Formula & Symmetry & Method & Result \\
\hline
Y$_{5}$BTe$_{2}$ & Pbam, orthorhombic & r²SCAN+rVV10 & yttrium 4d occupation number per atom 2.1; occupied Y 4d band centre relative to E$_{F}$ -1.83 eV; boron 2p occupation number per atom 2.6; occupied B 2p band centre relative to E$_{F}$ -1.38 eV; tellurium 5s occupation number per atom 1.6; occupied Te 5s band centre relative to E$_{F}$ -12.59 eV \\
SrCuPuO5 & C2/c & r²SCAN+U & copper 3d occupation number per atom 9.2; Cu 3d-band center vs. VBM (occupied states) -2.15 eV; plutonium 6d occupation number per atom 1.6; Pu 6d-band center vs. VBM (occupied states) -4.03 eV; plutonium 5f occupation number per atom 4.7; Pu 5f-band center vs. VBM (occupied states) -2.16 eV \\
BiScO$_{4}$ & P2/c, monoclinic & r2SCAN meta-GGA & oxygen 2p occupation number per atom 5.0; O 2p-band center vs. VBM (occupied states) -1.87 eV \\
Ca$_{4}$InAl & C2/c, monoclinic & r2SCAN meta-GGA & indium 5s occupation number per atom 1.6; occupied In 5s band centre relative to E$_{F}$ -5.17 eV; indium 5p occupation number per atom 3.8; occupied In 5p band centre relative to E$_{F}$ -1.04 eV; aluminum 3p occupation number per atom 3.2; occupied Al 3p band centre relative to E$_{F}$ -1.47 eV \\
K$_{3}$Ba$_{3}$IrO$_{8}$ & R-3m, rhombohedral & r2SCAN meta-GGA & potassium 3p occupation number per atom 6.0; occupied K 3p band centre relative to E$_{F}$ -12.75 eV; barium 5p occupation number per atom 5.9; occupied Ba 5p band centre relative to E$_{F}$ -11.24 eV; iridium 5d occupation number per atom 5.9; occupied Ir 5d band centre relative to E$_{F}$ -5.41 eV \\
Ag$_{3}$AuZn$_{4}$ & I4/mmm, tetragonal & r2SCAN meta-GGA & silver 4d occupation number per atom 9.9; occupied Ag 4d band centre relative to E$_{F}$ -5.44 eV; gold 5d occupation number per atom 9.8; occupied Au 5d band centre relative to E$_{F}$ -5.18 eV; zinc 3d occupation number per atom 10; occupied Zn 3d band centre relative to E$_{F}$ -7.89 eV \\
VMoP & Pnma, orthorhombic & r2SCAN meta-GGA & vanadium 3d occupation number per atom 4.1; occupied V 3d band centre relative to E$_{F}$ -2.41 eV; molybdenum 4d occupation number per atom 5.4; occupied Mo 4d band centre relative to E$_{F}$ -3.21 eV; phosphorus 3p occupation number per atom 3.6; occupied P 3p band centre relative to E$_{F}$ -5.55 eV \\
C$_{5}$H$_{11}$F$_{3}$N$_{2}$ & P-1, triclinic & r²SCAN+rVV10 & carbon 2p occupation number per atom 2.9; C 2p-band center vs. VBM (occupied states) -4.72 eV; hydrogen 1s occupation number per atom 0.6; H 1s-band center vs. VBM (occupied states) -5.66 eV; nitrogen 2p occupation number per atom 3.1; N 2p-band center vs. VBM (occupied states) -5.72 eV \\